At the LAK ΔSCF on r2SCAN geometries level, a Zn atom (with a share of the trapped electrons; neighbours O at 1.93 and 1.97 Å; nearest metal Ga at 2.34 Å; 1.66 Å from the defect) at an O vacancy (charge 0; the missing O was bonded to 2 Ga and 3 Zn; nearest metals Zn at 1.7 Å, Ga at 1.7 Å, Ga at 2.3 Å, Zn at 2.4 Å and Zn at 2.5 Å) in low-density a-InGaZnO4 model with ρ = 5.53 g·cm⁻³ (remark: not checked against measurements; a learned potential made the glass) shows a core-level Zn 2p binding-energy shift (relative to its element's mean in the defect-free film) of 0.53 eV.